First-principles data

| crystal | system | method | remark | initial-state O 1s binding-energy shift (relative to its element's mean in the defect-free film) [eV] | initial-state O 1s binding-energy shift (relative to the same atom without the defect) [eV] |
|---|---|---|---|---|---|
| low-density amorphous InGaZnO₄ (4.75 g/cm³) | O atom (bonded to 1 In and 2 Ga; 2.98 Å from the defect) at an O vacancy holding two H (charge 0; as two H on metals; the missing O was bonded to 1 In, 1 Ga and 1 Zn; nearest metals Ga at 2.0 Å, Zn at 2.2 Å, In at 2.2 Å, Ga at 3.0 Å and Zn at 3.7 Å) | r2SCAN | not checked against measurements; a learned potential made the glass; with the core hole its sign may differ | 0.07 | -0.03 |